First-principles data

4H-SiC, defect pair of a vacant C site and a S-for-C substitution, 4H polytype, charge +1, spin 1/2, on the hexagonal site of C and the quasi-cubic site of C, about Cs symmetry, nucleus: Si with 4 C at 1.87 to 1.90 Å, 3.07 Å from the atom with the most spin, mean of 2 alike
functional: PBEsol on HSE06 geometries
remark: rough, as it's sensitive to the k-mesh; the isotropic part lacks core polarization
A_iso(²⁹Si): -6.59 MHz
²⁹Si dipolar hyperfine coupling T (A∥ = a_iso + 2T): -2.51 MHz

diamond cubic Si (Fd3̄m), defect pair of the Fe interstitial and Au at a substitutional site, charge -1, spin 2, about Cs symmetry, nucleus: Si with 4 Si at 2.33 to 2.43 Å and 1 Fe at 2.41 Å, 2.41 Å from the atom with the most spin, mean of 2 alike
functional: HSE06
remark: the ground state is unsure; the isotropic part lacks core polarization
A_iso(²⁹Si): 4.34 MHz
²⁹Si dipolar hyperfine coupling T (A∥ = a_iso + 2T): 1.36 MHz